DFT results

Compound, System, Functional, Remark, out-of-plane ΔP at 1 MV/cm (softer polarity) [μC/cm2], Dielectric energy storage density under 1 MV/cm perpendicular to the film for the softer field sign [J/cm³]
rutile TiO2 with 2 Al for Ti and 1 O vacancy in 8 formula units, "lowest arrangement found, (100) film at -1% biaxial strain, space group P1, the ideal rutile cell's axes, single domain at 0 K and fixed strain", DFT-PBEsol, the same calculation in r2SCAN+rVV10 missed its lab check; r2SCAN+rVV10 missed a lab check of how strain shifts anatase's soft mode; undoped rutile TiO2 comes out much too soft, 2.63, 1.33
"TiO₂ (anatase, 8 f.u. cell, 1 Sn in place of Ti)", "(101) film at -2% biaxial strain, space group Cm, the ideal anatase cell's axes, single domain at 0 K and fixed strain", DFT (LDA), the same calculation in r2SCAN+rVV10 missed its lab check; r2SCAN+rVV10 missed a lab check of how strain shifts anatase's soft mode, 4.61, 2.29
Y-doped rutile TiO₂ with 2 Y replacing Ti and 1 O vacancy per 8 formula units, "single-domain epitaxial (110) film at 0 K, biaxial strain of -2%, fixed cell, most stable of the arrangements tested, Cm phase, ideal rutile frame with a ≤ b", DFT-PBEsol, "the same calculation in r2SCAN+rVV10 missed its lab check; for one orientation of the dopants; the cell is polar, so this may be a frozen ferroelectric's response; its symmetry isn't settled; r2SCAN+rVV10 missed a lab check of how strain shifts anatase's soft mode; undoped rutile TiO2 comes out much too soft", 1.35, 0.68
La-doped rutile TiO₂ with 2 La replacing Ti and 1 O vacancy per 8 formula units, "coherent (101) epitaxy on MoO₂, most stable of the configurations tested, P1, ideal rutile setting, single-domain state at 0 K, strain held fixed", DFT-PBEsol, the same calculation in r2SCAN+rVV10 missed its lab check; the rutile cell is probably only metastable; the rutile cell is partly reconstructed; for one orientation of the dopants; r2SCAN+rVV10 missed a lab check of how strain shifts anatase's soft mode; undoped rutile TiO2 comes out much too soft, 2.77, 1.38
perovskite-phase SrTiO₃ with Zr occupying 1 of the Ti sites in 4 formula units, "(001) epi film, biaxial strain -3%, SG P4, pc axes a ≤ b, single domain, 0 K, const. strain", DFT-PBEsol, "the same calculation in r2SCAN+rVV10 missed its lab check; for one orientation of the dopants; the cell is polar, so this may be a frozen ferroelectric's response; r2SCAN+rVV10 missed a lab check of how strain shifts anatase's soft mode; omits the quantum motion that keeps real SrTiO3 non-polar", 3.83, 1.93
perovskite-phase SrTiO₃ with Ba occupying 3 of the Sr sites in 4 formula units, "lowest arrangement found, (111) film at -2% biaxial strain, space group Pm, pseudocubic axes a ≤ b ≤ c, single domain at 0 K and fixed strain", DFT-PBEsol, "the same calculation in r2SCAN+rVV10 missed its lab check; functionals disagree on how polar it is; for one orientation of the dopants; seems to include a switch that may be irreversible; the cell is polar, so this may be a frozen ferroelectric's response; r2SCAN+rVV10 missed a lab check of how strain shifts anatase's soft mode; omits the quantum motion that keeps real SrTiO3 non-polar", 59.97, 2.42
Y-doped rutile TiO₂ with 2 Y replacing Ti and 1 O vacancy per 8 formula units, "coherent (101) epitaxy on RuO₂, most stable of the configurations tested, P1, ideal rutile setting, single-domain state at 0 K, strain held fixed", DFT (LDA), "the same calculation in r2SCAN+rVV10 missed its lab check; the rutile cell is partly reconstructed; the cell is polar, so this may be a frozen ferroelectric's response; r2SCAN+rVV10 missed a lab check of how strain shifts anatase's soft mode; undoped rutile TiO2 comes out much too soft", 3.86, 1.94
Al-doped rutile TiO₂ with 2 Al replacing Ti and 1 O vacancy per 16 formula units, "lowest arrangement found, (110) film strained 50% of the way to the lattice of MoO2, space group Cm, the ideal rutile cell's axes a ≤ b, single domain at 0 K and fixed strain", DFT (LDA), "the same calculation in r2SCAN+rVV10 missed its lab check; the rutile cell can't hold a distortion that may lower it; for one orientation of the dopants; the cell is polar, so this may be a frozen ferroelectric's response; r2SCAN+rVV10 missed a lab check of how strain shifts anatase's soft mode; undoped rutile TiO2 comes out much too soft", 4.59, 2.26
Al-doped rutile TiO₂ with 2 Al replacing Ti and 1 O vacancy per 8 formula units, "(110) layer lattice-matched by strain to MoO₂, lowest in energy of the arrangements tried, space group P1, parent rutile cell axes with a ≤ b, single domain under constant strain at 0 K", r2SCAN+rVV10 with PBEsol's Born charges and ε∞, "this method missed its lab check; the cell is polar, so this may be a frozen ferroelectric's response; r2SCAN+rVV10 missed a lab check of how strain shifts anatase's soft mode; undoped rutile TiO2 comes out much too soft", 7.05, 3.72
Y-doped rutile TiO₂ with 2 Y replacing Ti and 1 O vacancy per 8 formula units, "coherent (101) epitaxy on SnO₂, most stable of the configurations tested, P1, ideal rutile setting, single-domain state at 0 K, strain held fixed", DFT-PBEsol, the same calculation in r2SCAN+rVV10 missed its lab check; r2SCAN+rVV10 missed a lab check of how strain shifts anatase's soft mode; undoped rutile TiO2 comes out much too soft, 3.47, 1.72
La-doped rutile TiO₂ with 2 La replacing Ti and 1 O vacancy per 8 formula units, "most stable arrangement found, (001)-oriented film, +2% in-plane biaxial strain, P1 symmetry, axes of the ideal rutile cell, a ≤ b, monodomain, clamped-cell response at 0 K", DFT (LDA), the same calculation in r2SCAN+rVV10 missed its lab check; the rutile cell is partly reconstructed; r2SCAN+rVV10 missed a lab check of how strain shifts anatase's soft mode; undoped rutile TiO2 comes out much too soft, 2.65, 1.32
perovskite SrTiO3 with 1 La for Sr and 1 Al for Ti in 4 formula units, "lowest arrangement found, (001) film at +2% biaxial strain, space group P1, pseudocubic axes a ≤ b, single domain at 0 K and fixed strain", r2SCAN+rVV10 with PBEsol's Born charges and ε∞, "this method missed its lab check; functionals disagree on how polar it is; for one orientation of the dopants; the cell is polar, so this may be a frozen ferroelectric's response; r2SCAN+rVV10 missed a lab check of how strain shifts anatase's soft mode; omits the quantum motion that keeps real SrTiO3 non-polar", 4.48, 2.24